{"formula": "amorphous SiO2 with 4.1 OH/nm²", "case": "reaction O-[C8H11O2Si]* + MoO2Cl2 → O-MoOCl2(O[C8H11O2Si])* at a full inhibitor layer of trimethoxy(phenyl)silane (bound by SiPh(OMe)3 + H* → SiC8H11O2* + CH4O; 2.1 per nm²), supercell area 1.45 nm², p_gas = 10 Pa", "xc": "transition-state theory on r2SCAN+rVV10", "remark": "not checked against measurements; one patch of a glass that a learned potential made; the product can fall back, so it assumes a further step that takes 1 s; the slab has a lower form; with estimated vibrations", "log10 of the net rate per site in s⁻¹, ignoring competing reactions (250 °C)": -7.5, "log10 of the net rate per site in s⁻¹, ignoring competing reactions (400 °C)": -8.7, "log10 of the net rate per site in s⁻¹, ignoring competing reactions (550 °C)": -9.6}